Q: What does RPBE give for atomic Cl adsorbed on Ru(0001), with a quarter layer of O in hcp hollows (2×2) (coverage 0.99 per nm²)?
A: The shortest Cl-Ru bond length between adsorbate and surface is 2.52 Å.